HSE run on Ta4CoNi (space group Cccm) (remark: doubtful: it includes the strain energy of another functional's geometry) finished: energy relative to the Cmme ordering = -4.898 meV atom⁻¹